First-principles data

Hf₃Lu₈Se₁₈ (space group C2, monoclinic) | r2SCAN+D4 | volume per atom 27 Å³/atom
Zn₂Rh₂Ba (space group I4/mmm, tetragonal) | DFT-r2SCAN | volume per atom 20 Å³/atom
Zr₃₅Ca (space group P6/mmm, hexagonal) | DFT-r2SCAN | volume per atom 23 Å³/atom
SnRuLaH (space group Pnma, orthorhombic) | DFT-r2SCAN | volume per atom 18 Å³/atom
Ge₂Ir₄O₃ (space group P1̄, triclinic), without spin polarization | DFT-r2SCAN | volume per atom 14 Å³/atom
Mo2C (space group I41/amd) | DFT-r2SCAN | volume per atom 12 Å³/atom
Ga₂MgSiP₄ (space group I4̄, tetragonal) | DFT-r2SCAN | volume per atom 21 Å³/atom
Na5WSbSe8 (space group I-4m2) | r2SCAN+rVV10 | volume per atom 27 Å³/atom